DFT results

According to RPBE, interstitial O at the asymmetric 33.6° grain boundary (-2 -13 5)/(-3 -3 2) (Σ33) in bcc Mo (site ranked 28 of 90 from the most stable by a learned potential, 0.72 solute atoms per nm²) (remark: not checked against measurements) has a segregation energy relative to the most stable bulk Mo site (negative = bound) of -1.95 eV.